Computed values

Crystal & Case & Theory & Remark & Result \\
\hline
α-cristobalite SiO$_{2}$(101) slab terminated by 4.9 single Si–OH groups per nm² of surface & etch step (*O)3SiF + NH3(g) → (*O)2SiF(NH2) + *OH (NH3 breaking the Si-O back bond), 1.63 nm² supercell & r2SCAN+rVV10 & this method missed its lab check on barriers; a higher saddle may lie on the way & activation energy from the adsorbed state 1.78 eV; barrier height relative to the separated reactants 0.97 eV; ΔE‡_rev 0.72 eV \\
adatom-reconstructed clean Si(111)-2×2 & reaction GeH4(g) → GeH3* + H* (dissociative adsorption; GeH3 goes to the Si adatom and H to the Si rest atom) at an adatom and the nearest rest atom (bare Si and bare Si), surface cell area 1.54 nm² & r2SCAN+rVV10 & this method missed its lab check on barriers & activation energy from the adsorbed state 0.80 eV; transition state energy with respect to the isolated reactants 0.53 eV; backward reaction barrier 2.48 eV; overall activation energy, largest rise from any state to a later one 0.80 eV \\